## Mg6RhAg in I4/mmm
HSE06 hybrid DFT results
remark: without LO-TO splitting
highest Γ-point phonon frequency: 262 1/cm

## CaLiScIn in F-43m, on the lattice of CaMgScIn
GGA-PBEsol results
average DOS within approximately ±0.2 eV of the Fermi level: 0.733 states/eV per atom
mean Fermi velocity ⟨v_F⟩: 3.014 10⁵ m/s

## CuHg2GaSe3S in Cm
PET-OMat-S (machine-learned potential) results
E_f: -0.3 eV/atom

## Y4AsS3 in I4/mmm
HSE06 hybrid DFT results
calculated band gap E_g: 0.0 eV

## Hf2AlN3 in Immm, fixed Hf2ZrN3 cell
r2SCAN meta-GGA results
remark: without LO-TO splitting
highest Γ-point phonon frequency: 569 1/cm

## SrMgCu2As2 in P-3m1
TM results
remark: doubtful: it includes the strain energy of another functional's geometry
E_f: -0.6 eV/atom

## PtCu in Pm-3m
WC results
E_f: -0.1 eV/atom

## V2WRh in P4/mmm
vdW-DF-cx results
minimum optical phonon frequency ω_min at the Γ point (imaginary modes negative): 134.7 1/cm